First-principles data

PBEsol predicts that tetragonal Al3AgBa (space group I4mm, #107) has a resistivity ρ at 300 K of 22.4 micro-ohm cm.
PET-MAD-S 1.6 (machine-learned potential) predicts that hexagonal LaTeF (space group P-6m2, #187) has an incompressibility of 73 GPa.
PBEsol predicts that Ti2Ge (space group I4/mcm) has a DOS within ~0.2 eV of EF of 0.525 states/eV per atom.
GW (G0W0@PBE) gives trigonal InYN2 (space group P3m1, #156) a calculated minimum direct band gap of 1.285 eV.
ωB97X predicts that ZnZrF6 (space group R-3) (+0.8% uniaxial strain along [0001]) has a calculated minimum direct band gap of 14.20 eV.
r2SCAN+rVV10 predicts that monoclinic Co2SbAsSe2 (space group P2_1, #4) (remark: doubtful) has a harmonic average of the effective mass of holes over crystal directions of 0.438 m_e.
r2SCAN predicts that InAl4As4Bi (space group R3m) has a formation energy from the elements of -0.41 eV/atom.
Tersoff (force field) gives cubic zinc oxide (space group F-43m, #216) (+2.4% uniaxial strain along [001]) a lowest zone-centre optic mode frequency (negative when imaginary) of 608.9 1/cm.